## FeCoPt4Ni3 (space group Cm)
BEEF-vdW results
remark: doubtful: it includes the strain energy of another functional's geometry
energy of mixing ΔE_mix (reference states: Fe2Pt4Ni3 and Co2Pt4Ni3, both in space group C2/m): 0.021 meV/atom